With r²SCANh, we obtain for BaInReO6 (P-31c, no. 163) a formation energy of -2.1 eV/atom. Calculations on AlSnF7 (P3121) with DFT (r2SCAN) yield a mean voltage with Li down to 1.5 V of 3.13 V, a capacity for Li down to 1.5 V of 385 mAh/g and a change of volume with Li down to 1.5 V of 20 %. With DFT (r2SCAN), we obtain for Fe24AsSe3S20 (Cmm2, no. 35) a formation energy of -0.5 eV/atom. With r²SCAN+rVV10, we obtain for AuInTe2 (P42/mbc, no. 135) a bulk modulus of 29 GPa. With hybrid DFT (HSE06), we obtain for La2Tc3O9 (C2/c, no. 15) a magnetic moment of 0.0 μB/atom. Calculations on LaOsCl (P-3m1, no. 164) with r²SCAN+rVV10 yield a density of 7.51 g/cm³, a cohesive energy of 6.05 eV/atom and a states at Fermi level of 0.434 per eV per atom. Calculations on Cr4Zr3Se12 (P-3m1) with r²SCAN+rVV10 (remark: the magnetic order is undecided) yield a magnetic moment of 0.6 μB/atom. With r²SCAN+U, we obtain for Lu2MnO4 (Pbca, no. 61) a magnetic moment of 0.0 μB/atom. Calculations on CaGa2WTe6 (P1, no. 1) with DFT (r2SCAN) yield a density of 5.68 g/cm³, an energy above competing phases of 65 meV/atom, a cohesive energy of 3.50 eV/atom and a states at Fermi level of 0.04 per eV per atom. With r²SCAN+rVV10, by a search for non-collinear orders, we obtain for MgMnTe2 (P3m1, no. 156) a net moment with spins free to turn of 0.00 μB per formula unit. With DFT (r2SCAN), we obtain for Co2IrSn (R-3m, no. 166) (remark: the magnetic order is undecided) a largest atomic moment of 2.10 μB, a magnetisation of 0.74 T, a size of the spin polarisation at Fermi level of 50 % and a lead of parallel spins over the best other order of 0.0 meV per magnetic atom. Calculations on Al3B7O12N2 (P3m1, no. 156) with DFT (r2SCAN) yield a volume of 8 Å³/atom. Calculations on MoCr2Al8 (C2/m, no. 12) with DFT (r2SCAN) yield a computed band gap of 0.0 eV. With hybrid DFT (HSE06), we obtain for Ba2Mn2O5 (C2, no. 5) a computed least direct gap of 2.68 eV and a computed band gap with spin-orbit coupling of 2.65 eV. Calculations on MoGa2B (P4/nmm, no. 129) with DFT (r2SCAN) yield a density of 6.96 g/cm³, an energy above competing phases of 319 meV/atom, a cohesive energy of 4.33 eV/atom and a states at Fermi level of 0.45 per eV per atom. Calculations on PmP2O6Br (P-1) with r²SCAN+rVV10 yield a formation energy of -2.7 eV/atom.